First-principles data

* MnO2 (Fd-3m), start: HSE06: G0W0@HSE06 QP energy gap E_g from HSE06-based G0W0 3.31 eV, minimum spin-conserving direct band gap (HSE06+G0W0) 3.62 eV, CBM spin splitting ΔE_CBM (G₀W₀/HSE06) 0.61 eV, exchange splitting of the valence band maximum from G0W0 on top of HSE06 0.29 eV; vs measured: MnO2 (β): band gap = 0.26 eV (thermal gap from intrinsic conduction, intrinsic conductivity vs temperature)
* Ni(OH)3 (R3), start: HSE06: G0W0@HSE06 QP energy gap E_g from HSE06-based G0W0 3.05 eV, minimum spin-conserving direct band gap (HSE06+G0W0) 3.18 eV, CBM spin splitting ΔE_CBM (G₀W₀/HSE06) 0.48 eV, exchange splitting of the valence band maximum from G0W0 on top of HSE06 0.29 eV
* MnSnO3 (R3c), start: HSE06: G0W0@HSE06 QP energy gap E_g from HSE06-based G0W0 2.96 eV, minimum spin-conserving direct band gap (HSE06+G0W0) 3.07 eV, CBM spin splitting ΔE_CBM (G₀W₀/HSE06) 0.00 eV, exchange splitting of the valence band maximum from G0W0 on top of HSE06 0.00 eV
* LiCoFeO3 (C2/m), start: HSE06: G0W0@HSE06 QP energy gap E_g from HSE06-based G0W0 3.12 eV, minimum spin-conserving direct band gap (HSE06+G0W0) 3.69 eV, CBM spin splitting ΔE_CBM (G₀W₀/HSE06) 1.77 eV, exchange splitting of the valence band maximum from G0W0 on top of HSE06 0.53 eV
* CdMnOF2 (I212121), start: HSE06: G0W0@HSE06 QP energy gap E_g from HSE06-based G0W0 3.66 eV, minimum spin-conserving direct band gap (HSE06+G0W0) 3.66 eV, CBM spin splitting ΔE_CBM (G₀W₀/HSE06) 0.00 eV, exchange splitting of the valence band maximum from G0W0 on top of HSE06 0.00 eV
* MnF (manganese fluoride) (R-3m), start: HSE06: G0W0@HSE06 QP energy gap E_g from HSE06-based G0W0 1.97 eV, minimum spin-conserving direct band gap (HSE06+G0W0) 2.72 eV, CBM spin splitting ΔE_CBM (G₀W₀/HSE06) 0.00 eV, exchange splitting of the valence band maximum from G0W0 on top of HSE06 0.00 eV
* RbCrO2 (R-3m), start: HSE06: G0W0@HSE06 QP energy gap E_g from HSE06-based G0W0 4.36 eV, minimum spin-conserving direct band gap (HSE06+G0W0) 5.16 eV, CBM spin splitting ΔE_CBM (G₀W₀/HSE06) 0.69 eV, exchange splitting of the valence band maximum from G0W0 on top of HSE06 1.50 eV